Calculated properties

[r²SCAN] Li6Al2Si (lithium aluminum silicide) (P-3m1): ρ(300 K) for 8 nm × 8 nm wire from r2SCAN = 33.6 μΩ·cm, ρ_ph(300 K) × density = 32.7 μΩ cm g/cm³
[the Boltzmann equation for a metal (on r2SCAN's electron-phonon coupling, with PBEsol's spin-orbit correction)] ScHfN2 (R-3m), spin-orbit: if heavy: resistivity due to electron-phonon scattering at room temperature = 11.17 μΩ·cm, ρ_ph(300 K) along the best-conducting direction (r2SCAN, SOC-corrected where applicable) = 11.06 μΩ·cm, resistivity anisotropy ρ_max/ρ_min (r2SCAN, with any spin-orbit correction) = 1.01, electron MFP at room temperature (r²SCAN, incl. SOC correction if any) = 9.7 nm, r2SCAN Drude scattering time τ of electrons at room temperature, including any SOC correction = 9.6 fs, 300 K resistivity of 8-nm-wide square nanowires from r2SCAN, corrected for spin-orbit interaction where applicable = 25.1 μΩ·cm
[r²SCAN] NaMnTe2 (sodium manganese telluride) (P-3m1): formation energy from the elements = -0.72 eV/atom
[HSE06] Li2MgHfNb2W3O18 (P3): calculated band gap = 4.64 eV
[r2SCAN+rVV10] MgHf3S6 (magnesium hafnium sulfide) (I4_1/amd): net magnetic moment μ = 0.00 μB/atom
[r²SCAN] MgNb6O16 (magnesium niobium oxide) (Cm), temperature: 300: lattice contribution to the c-axis thermal conductivity at room temperature from Boltzmann transport theory at the r2SCAN level = 4.16 W/(m·K)
[r²SCAN] intermetallic YTcRu(211) (Imma): work function = 3.54 eV
[strained cells' stresses (r2SCAN+rVV10)] Be3P2 (beryllium phosphide) (I-42d), temperature: 300, bands: hse06, carriers: electrons, doping: 19: longitudinal modulus used as AMSET input = 199 GPa